Calculated properties

At the DFT (PBEsol) level, a two-dimensional crystal of TiAsCl shows a calculated width of the largest electronic gap close to EF of 0.583 eV and a calculated ε(lowest unoccupied) − ε(highest occupied) of 0.583 eV. At the rev-vdW-DF2 level, a two-dimensional crystal of GaCCl (space group P-3m1) (1-layer slab) shows a formation energy per atom of -0.2 eV atom⁻¹. At the MACE-MPA-0 (machine-learned potential) level, a neutral Sb vacancy in Ge2InSbTe5 (space group P3m1) (36-site supercell, all Δμ = 0 relative to the elemental phases) (remark: doubtful: it includes the strain energy of another functional's geometry) shows an energy of formation of 0.2 eV. According to rev-vdW-DF2, a two-dimensional crystal of NbWS4 (space group Cm) (1-layer slab) has a cleavage energy Ecl of 0.4 J m⁻². At the DFT (PBE) level, a neutral Ga vacancy in InGaAlAs3 (space group Imm2) (cell size N_atoms = 30) shows a mean outward relaxation of the nearest neighbours around the defect of -0.182 Å and a maximum change in position of a host atom of 0.293 Å. According to DFT (PBE), CdZn2Te3 (11-20) (space group P3m1) (film thickness 4.5 Å) has a conduction band minimum below the vacuum level of 3.3 eV. According to DFT-LDA, PbCdTe2 (100) (space group Pmn2_1) (film thickness 6.8 Å) (remark: doubtful) has an E_vac − EF of 5.0 eV. According to DFT (PBE), MoB (110) (space group I4_1/amd) (film thickness 5.5 Å) has a calculated band gap of 0.0 eV. Measurements on bulk MoB (α, I41/amd) find a band gap of 0 eV (metallic, no gap).